First-principles data

- amorphous multicomponent oxide with In, Ga and Zn cations in a mole ratio of 2:1:1, In atom (bonded to 6 O; 3.93 Å from the defect) at an O vacancy (charge +2; the missing O was bonded to 2 In and 1 Ga; nearest metals In at 2.0 Å, In at 2.3 Å, Ga at 2.5 Å, In at 3.1 Å and In at 3.4 Å): LAK on r2SCAN geometries (remark: such values missed their lab check, which had only other elements; a learned potential made the glass; includes a lasting rearrangement of the glass) ¹¹⁵In NQCC (C_Q) -155 MHz